Computed values

r²SCAN predicts that DyRbTe3Zn (Cmcm) has a bulk modulus of 21 GPa.
a fit to the RPA's screening (on r2SCAN's bands) gives Ag2CdGeSeTe3 (Cm) an inverse screening radius of 1.16 Å⁻¹.